DFT results

| Formula | Symmetry | System | Functional | Remark | Result |
|---|---|---|---|---|---|
| ordered In0.4Al0.6P0.4As0.6 | Cm | Si at the P position (next to 4 Al), 1 in every 6 substituted | PET-MAD-S 1.6 (machine-learned potential) | - | substitution energy 2.15 eV |
| Ti2CoNi2Si4 | P-3m1 | neutral Ni-site vacancy, 36-atom supercell, referenced to the pure elements | r2SCAN-L | doubtful: it includes the strain energy of another functional's geometry | formation energy 1.97 eV |
| Ba2CrF6 | Cmce | - | r2SCAN0 | - | magnetic moment 0.44 μB/atom |
| SrMnGe(100) slab | P4/nmm | slab thickness = 4.0 Å | DFT-r2SCAN | doubtful: it includes the strain energy of another functional's geometry | surface energy 0.99 J/m2 |